ZrPtSi [P4222]; PBEsol; D_calc: 9.145 g/cm³; mean nearest-neighbour distance: 2.616 Å; unit-cell edge length a: 6.150 Å; length of lattice vector c: 6.038 Å